formula  functional  breaking C-H bond distance at the TS [Å]  TS imaginary mode frequency with a frozen slab (absolute value) [1/cm]  net adsorbate charge at the transition state from Bader analysis [e]  zero-point vibrational energy correction to the forward reaction barrier [eV]
bond scission of adsorbed CH₃C(CH)OH that gives CH₃C(C)OH* and H* on iridium (100)  rev-vdW-DF2  1.39  578  -0.27  -0.13